Simulation summary

2H-WSe2 [P63/mmc], Cl on Se's site next to a vacancy of Se, 2H polytype, at the measured lattice, charge +1, C3v symmetry; GGA-PBEsol; mean separation of the defect's chlorine atom from 3 neighbouring tungsten atoms 2.407 Å